crystal & symmetry & system & theory & remark & result & lab value \\
\hline
Mg$_{4}$S$_{2}$TeSe & Pm, no. 6 & - & PBEsol & - & direction-averaged hole mass m$_{h}$ (harmonic mean) 0.555 m₀ & - \\
Sn$_{8}$KRbP$_{6}$O$_{24}$ & R3, no. 146 & - & r2SCAN & - & direction-averaged hole mass m$_{h}$ (harmonic mean) 2.206 m₀; ΔH$_{mix}$ relative to KSn$_{4}$P$_{3}$O$_{12}$ (R3c) and RbSn$_{4}$P$_{3}$O$_{12}$ (R3c) 0.117 meV per atom & - \\
NbMoReS6 & Cm & sheet, 3 layers & PBE & - & direction-averaged hole mass m$_{h}$ (harmonic mean) 1.032 m₀ & - \\
Sn$_{2}$GeSe$_{6}$ & P$\bar{3}$1m, no. 162 & two-dimensional crystal, layer count 1 & PBE+D3(BJ) & - & direction-averaged hole mass m$_{h}$ (harmonic mean) 0.330 m₀ & - \\
SiS$_{2}$ & P2$_{1}$/c, no. 14 & two-dimensional crystal, layer count 2 & PBE+D3 & - & direction-averaged hole mass m$_{h}$ (harmonic mean) 1.224 m₀ & - \\
α-PtO2 & P-3m1 & sheet, 2 layers & rev-vdW-DF2 & - & direction-averaged hole mass m$_{h}$ (harmonic mean) 2.359 m₀ & - \\
SiCO$_{4}$ & C222$_{1}$, no. 20 & - & PBE+D3(BJ) & - & direction-averaged hole mass m$_{h}$ (harmonic mean) 1.906 m₀ & - \\
Mn$_{2}$SrBaO$_{6}$ & P$\bar{6}$m2, no. 187 & - & PBE & not the ground state; doubtful & direction-averaged hole mass m$_{h}$ (harmonic mean) 2.737 m₀ & - \\
ZnGe$_{2}$O$_{5}$ & Cmcm, no. 63 & - & r2SCAN & doubtful & direction-averaged hole mass m$_{h}$ (harmonic mean) 1.294 m₀ & - \\
Al$_{2}$BiLaO$_{6}$ & I$\bar{4}$2m, no. 121 & - & PBE & doubtful & direction-averaged hole mass m$_{h}$ (harmonic mean) 1.380 m₀ & - \\
ZnHg$_{2}$Te$_{3}$ & Imm2, no. 44 & - & r2SCAN & doubtful: the gap is so narrow that the bands may be inverted & direction-averaged hole mass m$_{h}$ (harmonic mean) 0.057 m₀ & - \\
1T-SnSe$_{2}$ & P$\bar{3}$m1, no. 164 & two-dimensional crystal, layer count 3 & LDA & - & direction-averaged hole mass m$_{h}$ (harmonic mean) 1.168 m₀ & - \\
ordered Cs$_{0.5}$Rb$_{0.5}$Cl & P4/mmm, no. 123 & - & PBE+D3(BJ) & doubtful & direction-averaged hole mass m$_{h}$ (harmonic mean) 1.558 m₀ & - \\
Sn$_{3}$SiS$_{4}$Se$_{4}$ & - & two-dimensional crystal & LDA & - & direction-averaged hole mass m$_{h}$ (harmonic mean) 0.456 m₀ & - \\
zinc-blende InP & - & - & PBEsol & - & direction-averaged hole mass m$_{h}$ (harmonic mean) 0.112 m₀; frequency of the highest optical mode at Γ in the computed cell 317.0 cm⁻¹ & hole mass 0.6 m_e (298 K, density-of-states) \\
Zn$_{2}$MgCdSe$_{2}$Te$_{2}$ & Cmm2, no. 35 & - & r2SCAN & - & direction-averaged hole mass m$_{h}$ (harmonic mean) 0.300 m₀ & - \\